Calculated properties

Sr4FeRuO8 (space group Cmmm) | r2SCAN+U | density ρ: 5.48 g/cc | formation energy with respect to competing phases: -30 meV/atom